formula	system	functional	remark	surface work function in the presence of the adsorbate [eV]
Ru(0001), with a quarter layer of O in hcp hollows (2×2)	intact adsorbed AlEt3, coverage 0.99 per nm²	r2SCAN on r2SCAN+rVV10 geometries	-	4.68
Mo(110)-(2×1) with 0.5 ML of O in threefold hollow sites	intact adsorbed MeCHO, coverage 0.89 per nm²	r2SCAN on r2SCAN+rVV10 geometries	-	4.86
bare (100) face of TiN	adsorbed product of the step MoCl5 → MoCl4* + Cl*, coverage 0.86 per nm²	r2SCAN on r2SCAN+rVV10 geometries	the product may have lower forms	4.47
Ir(111), with a quarter layer of O in fcc hollows (2×2)	intact adsorbed Pt(MeCp)Me3, coverage 0.98 per nm²	r2SCAN on r2SCAN+rVV10 geometries	-	4.16
bare (010) surface of NiSi (space group Pnma, b < a and b < c)	reacted octafluorocyclobutane (split into C4F6 (with no bond to the surface) and 2 × F (on Si)), coverage 0.89 per nm²	r2SCAN on r2SCAN+rVV10 geometries	the thin slab distorts; the surface is metastable, as it has a lower form; other products may be lower	4.91
bare RuAl(110)	reacted Mo(CO)6 (split into C5MoO5 (on Al and Ru) and CO (on Al and Ru)), coverage 1.00 per nm²	r2SCAN on r2SCAN+rVV10 geometries	other products may be lower	5.58
bare CoSi2(111), ending in a Si-Co-Si trilayer	intact adsorbed CpH, coverage 0.91 per nm²	r2SCAN on r2SCAN+rVV10 geometries	-	4.41
bare (110) face of NiAl	intact adsorbed SiH(NMe2)3, coverage 1.08 per nm²	r2SCAN on r2SCAN+rVV10 geometries	at best metastable, as a reacted form is lower	2.63